Computed values

crystal & theory & remark & result \\
\hline
film of Fm-3m Au(111) on Pnma PtSi(011) & r2SCAN+rVV10 & - & work of separation 2.41 J/m²; shortest distance across 2.37 Å; contact potential 0.0880 eV \\
film of Fm-3m Pt(100) on F-43m InAs(100) & r2SCAN+rVV10 & - & shortest distance across 2.41 Å; interface dipole 0.241 eV \\
film of Pm-3m Na$_{3}$OCl(110) on F-43m AlSb(110) & r2SCAN+rVV10 with HSE06 band edges & - & valence offset (film less substrate) -3.40 eV; conduction offset (film less substrate) -1.29 eV \\
film of Im-3m Cr(110) on Im-3m W(100), fit 3 & r2SCAN+rVV10 & - & work of separation 4.96 J/m²; shortest distance across 2.49 Å; contact potential 0.367 eV \\
film of P-3m1 MgBe$_{2}$N$_{2}$(10-11) on Fd-3m Ge(100) & r2SCAN+rVV10 & - & work of separation 0.461 J/m²; shortest distance across 2.78 Å; interface dipole -0.720 eV \\
Ni(111) on CaF2(110) (fluorite structure) & r2SCAN+rVV10 & this method failed a lab check: a work of adhesion's change between two substrates & work of separation 0.570 J/m²; work of adhesion (at most twice the metal's surface energy) 0.565 J/m²; contact angle 140 degrees \\
film of Pm-3m MgAu(110) on R-3c InF$_{3}$(01-12), fit 2 & r2SCAN+rVV10 & - & shortest distance across 1.92 Å; interface dipole -0.221 eV \\
film of P4$_{2}$/mnm SnO$_{2}$(110) on 4H SiC(10-10) & r2SCAN+rVV10 & - & work of separation 2.11 J/m²; shortest distance across 1.49 Å; interface dipole 0.856 eV \\
film of Fm-3m Pd(111) on P6$_{3}$mc CuI(0001)A, fit 3 & r2SCAN+rVV10 & this method failed a lab check: work of separation & work of separation 1.36 J/m² \\
MgS/ZnS heterostructure on Zn$_{0.5}$Mg$_{0.5}$S(001) & HSE06+SOC & - & electron barrier from the first layer into the second -0.319 eV; hole barrier from the first layer into the second -1.05 eV; computed first layer's gap 4.55 eV; computed second layer's gap 3.18 eV \\
film of F-43m SiC(111)B on Fm-3m Be$_{2}$C(111) & r2SCAN+rVV10 & - & work of separation 2.71 J/m²; shortest distance across 1.75 Å; interface dipole -0.116 eV \\
Fm-3m Al(111) on Fd-3m Bi2Ru2O7(111), fit 3 & r2SCAN+rVV10 & - & shortest distance across 1.79 Å \\
film of P6$_{3}$/mmc WS$_{2}$(0001) on F-43m GaSb(110), fit 3 & r2SCAN+rVV10 with HSE06 band edges & - & valence offset (film less substrate) -0.782 eV; conduction offset (film less substrate) 0.108 eV \\
film of R-3c Ni$_{3}$C(01-12) on P-6m2 WC(11-20) & r2SCAN+rVV10 & - & work of separation 4.57 J/m²; shortest distance across 1.83 Å; contact potential -0.244 eV \\
film of P4$_{2}$/mmc PtS(110) on Pmn2$_{1}$ Cu$_{2}$CdGeS$_{4}$(110) & r2SCAN+rVV10 with HSE06 band edges & - & valence offset (film less substrate) 0.306 eV; conduction offset (film less substrate) 0.175 eV \\
film of Fm-3m ErAs(100) on F-43m CdSe(100) & r2SCAN+rVV10 & - & shortest distance across 2.65 Å; interface dipole -0.409 eV \\